## Sc3MoRu4 (#123)
r2SCAN results
C_abs/V of a small sphere in water (400–700 nm): 11 μm²/μm³
C_abs/V of a small sphere in water (700–1350 nm): 4.3 μm²/μm³

## Ca2Pd6BAs (#59)
r2SCAN results
C_abs/V of a small sphere in water (400–700 nm): 24 μm²/μm³
C_abs/V of a small sphere in water (700–1350 nm): 7.2 μm²/μm³

## La2In8Ga (#123)
r2SCAN results
C_abs/V of a small sphere in water (400–700 nm): 15 μm²/μm³
C_abs/V of a small sphere in water (700–1350 nm): 2.8 μm²/μm³

## Ni3Al9Si (#194)
r2SCAN results
C_abs/V of a small sphere in water (400–700 nm): 9.4 μm²/μm³
C_abs/V of a small sphere in water (700–1350 nm): 2.5 μm²/μm³

## Ir3Ga (I4/mmm)
r2SCAN results
C_abs/V of a small sphere in water (400–700 nm): 8.5 μm²/μm³
C_abs/V of a small sphere in water (700–1350 nm): 2.7 μm²/μm³

## Hg3Tl6SeS2 (#12)
r2SCAN+rVV10 results
C_abs/V of a small sphere in water (400–700 nm): 7.2 μm²/μm³
C_abs/V of a small sphere in water (700–1350 nm): 1.9 μm²/μm³

## Nb2MoSe6 (#12)
r2SCAN+rVV10 results
C_abs/V of a small sphere in water (400–700 nm): 11 μm²/μm³
C_abs/V of a small sphere in water (700–1350 nm): 5.2 μm²/μm³

## Ti3Fe2 (#123)
r2SCAN results
C_abs/V of a small sphere in water (400–700 nm): 7.7 μm²/μm³
C_abs/V of a small sphere in water (700–1350 nm): 3.6 μm²/μm³

## MgHfRh2 (#225)
r2SCAN results
C_abs/V of a small sphere in water (400–700 nm): 21 μm²/μm³
C_abs/V of a small sphere in water (700–1350 nm): 4.4 μm²/μm³

## RuNbO4 (#109)
r2SCAN results
C_abs/V of a small sphere in water (400–700 nm): 8.1 μm²/μm³
C_abs/V of a small sphere in water (700–1350 nm): 5.4 μm²/μm³

## Sc5TiCu6 (Immm)
r2SCAN results
C_abs/V of a small sphere in water (400–700 nm): 24 μm²/μm³
C_abs/V of a small sphere in water (700–1350 nm): 8.5 μm²/μm³

## La2AlGe2 (#12)
r2SCAN results
C_abs/V of a small sphere in water (400–700 nm): 14 μm²/μm³
C_abs/V of a small sphere in water (700–1350 nm): 5.8 μm²/μm³

## LaNiIr2 (R-3m)
r2SCAN results
C_abs/V of a small sphere in water (400–700 nm): 13 μm²/μm³
C_abs/V of a small sphere in water (700–1350 nm): 3.0 μm²/μm³

## TiTaC2 (#123)
r2SCAN results
C_abs/V of a small sphere in water (400–700 nm): 12 μm²/μm³
C_abs/V of a small sphere in water (700–1350 nm): 12 μm²/μm³

## La6RuRh (R-3)
r2SCAN results
C_abs/V of a small sphere in water (400–700 nm): 18 μm²/μm³
C_abs/V of a small sphere in water (700–1350 nm): 4.9 μm²/μm³

## Y2Ir5AlB2 (P4/mbm)
r2SCAN results
C_abs/V of a small sphere in water (400–700 nm): 12 μm²/μm³
C_abs/V of a small sphere in water (700–1350 nm): 4.7 μm²/μm³